First-principles data

clean RuAl(110), Si atom (bonded to 3 H and N) of intact adsorbed SiH3(NEt2), surface coverage 1.00 nm⁻²; r2SCAN on r2SCAN+rVV10 geometries (remark: at best metastable, as a reacted form is lower); Q_Bader of Si (ground state) 2.72 e
Si(100)-(2×1), with one Cl on each dimer atom, surface Si atom (bonded to 4 Si, and to Ru of the adsorbate; 4.2 Å below the adsorbate-free surface's top heavy atom) beside reacted RuO4 (split into Ru (on Si) and 4 × O (on Si)), coverage 0.85 per nm²; r2SCAN on r2SCAN+rVV10 geometries (remark: other products may be lower); Q_Bader of Si (ground state) 0.68 e; Bader charge of Si with the core hole (hole charge included) -1.19 e
pristine β-Si3N4(0001), surface Si atom (bonded to 4 N, and to Zn of the adsorbate; 1.8 Å below the adsorbate-free surface's top heavy atom) beside reacted ZnEt2 (split into C2H5Zn (on N and Si) and C2H5 (on Si)), surface coverage 0.67 nm⁻²; r2SCAN on r2SCAN+rVV10 geometries (remark: the surface is metastable, as it has a lower form; other products may be lower); Q_Bader of Si (ground state) 3.07 e; Bader charge of Si with the core hole (hole charge included) 3.01 e
alpha-quartz O2Si, Br_O defect, charge state +1; DFT-r2SCAN; 2-atom average of the Si net atomic charge (Bader) at 2.3 Å from the defect center 3.14 e; 2-atom average of the O net atomic charge (Bader) at 2.9 Å from the defect center -1.61 e; 2-atom average of the O net atomic charge (Bader) at 3.0 Å from the defect center -1.62 e; 3-atom average of the O net atomic charge (Bader) at 3.1 Å from the defect center -1.61 e; 3-atom average of the O net atomic charge (Bader) at 3.2 Å from the defect center -1.61 e; q_Bader(O) for one atom 3.3 Å from the defect center -1.62 e
clean (010)-oriented NiSi surface (Pnma convention, b shorter than a and c), Si atom (in C2H6ClSi; bonded to 2 C and Cl, and to Si of the surface) of reacted SiMe2Cl2 (split into C2H6ClSi (on Ni and Si) and Cl (on Si)), surface coverage 0.89 nm⁻²; r2SCAN on r2SCAN+rVV10 geometries (remark: the thin slab distorts; the surface is metastable, as it has a lower form; other products may be lower); Q_Bader of Si (ground state) 1.99 e; Bader charge of Si with the core hole (hole charge included) 1.03 e; Bader electrons gained by the adsorbate upon core-hole creation (overestimates the charge transfer) 0.96
4H-CSi, F_C-V_C associate, 4H polytype, -1 charge state, C site with 4 Si neighbors at 1.89 Å; DFT-r2SCAN; q_Bader(Si) for one atom 3.7 Å from the defect center 2.73 e; 2-atom average of the C net atomic charge (Bader) at 3.9 Å from the defect center -2.75 e; q_Bader(C) for one atom 4.3 Å from the defect center -2.69 e; q_Bader(C) for one atom 4.5 Å from the defect center -2.76 e